First-principles data

YMgCdIn [Pmmm]
functional: r²SCAN
magnetic moment: 0.00 μB/atom

NO2F6Cl [Cmc21]
functional: r2SCAN+rVV10
magnetic moment: 0.00 μB/atom

NiSrF6 [R-3]
functional: r2SCAN+U
magnetic moment: 0.00 μB/atom

SnKBr2F [Imm2]
functional: r2SCAN+rVV10
magnetic moment: 0.00 μB/atom

BiIrTi [F-43m]
functional: r2SCAN+D4
magnetic moment: 0.00 μB/atom

PtTcTi2 [Fm-3m]
functional: GGA-PBEsol
magnetic moment: 0.00 μB/atom

Nb2B3 [Cmcm]
functional: r²SCAN
magnetic moment: 0.00 μB/atom

AlCsSi2O6 [C2221]
functional: r²SCAN
magnetic moment: 0.00 μB/atom

PbTe [R-3m]
functional: r²SCAN
magnetic moment: 0.00 μB/atom

Pt3Si [I4/mcm]
functional: r²SCAN
magnetic moment: 0.00 μB/atom

HfCu2Tl2Te4 [C222]
functional: r2SCAN+rVV10
magnetic moment: 0.00 μB/atom

AgHg2Te2I [Cm]
functional: HSE06+D3
magnetic moment: 0.00 μB/atom

CaBa2P2 [Ibam]
functional: r²SCAN
magnetic moment: 0.00 μB/atom

InCuSi2SbAs3 [P1]
functional: r²SCAN
magnetic moment: 0.00 μB/atom

Ru3Al2B2 [Cmmm]
functional: r²SCAN
magnetic moment: 0.00 μB/atom

BiInTeSe2 [R3m]
functional: r²SCAN
magnetic moment: 0.00 μB/atom

BaAsS3 [P21/c]
functional: r²SCAN
magnetic moment: 0.00 μB/atom

Cd2SeCl2 [P-3m1]
functional: r2SCAN+rVV10
magnetic moment: 0.00 μB/atom

AlLuB2O6 [C2/c]
functional: PBE0
magnetic moment: 0.00 μB/atom

InAg2La [Fm-3m]
functional: r²SCAN
magnetic moment: 0.00 μB/atom

BaNaKH4 [I4mm]
functional: rev-vdW-DF2
magnetic moment: 0.00 μB/atom

Mo4ReP5 [P-6m2]
functional: r²SCAN
magnetic moment: 0.00 μB/atom

CeNi4Ga [Cmmm]
functional: r²SCAN
magnetic moment: 0.00 μB/atom

YNiGa2 [Cmcm]
functional: r²SCAN
magnetic moment: 0.00 μB/atom